unsupported 8-cation-layer (011) slab cleaved from ferroelectric o-Hf0.5Zr0.5O2 (Pca21), polar axis c, Hf and Zr in alternate planes, 1×2 cell, with 3 × (F⁻ added on the positive face and O replaced by F on the negative face) per 75 Å² cell / r2SCAN+rVV10 (remark: not checked against measurements) / average Bader charge per cation in cation layer 7 from the P+ surface 2.67 e / average Bader charge per cation in cation layer 8 from the P+ surface 2.64 e